Calculations on Na2TlCrBr6 (space group R3) with r²SCAN+U+rVV10 shifted to the HSE06 gap yield a refractive index at long wavelengths of 1.99, an electronic permittivity of 3.96, a refractive index at 589 nm of 2.13, a birefringence at long wavelengths of 0.008, a birefringence at 589 nm of 0.018 and an onset of direct absorption at 1 per μm of 2.55 eV.
Calculations on NaSrGaP2 (space group C2/m) with r²SCAN+rVV10 shifted to the HSE06 gap yield a refractive index at long wavelengths of 2.81, an electronic permittivity of 7.92, a refractive index at 589 nm of 3.17, a birefringence at long wavelengths of 0.161, a birefringence at 589 nm of 0.168 and an onset of direct absorption at 1 per μm of 1.37 eV.